First-principles data

Calculations on a surface Ga atom (bonded to 4 N, and to Al of the adsorbate; 1.1 Å below the adsorbate-free surface's top heavy atom) beside reacted AlMe2Cl (split into CH3AlCl (on Ga and N) and CH3 (on Ga)) on bare GaN(10-10) (coverage 1.01 per nm²) with PBEsol ΔSCF on r2SCAN+rVV10 geometries (remark: its lab check passed, but had no case like this; its calibration, in a metal, may not carry over; other products may be lower) yield a core-level Ga 2p3/2 binding energy (from the vacuum level of the adsorbate-free surface, calibrated to one measured line) of 1121.71 eV.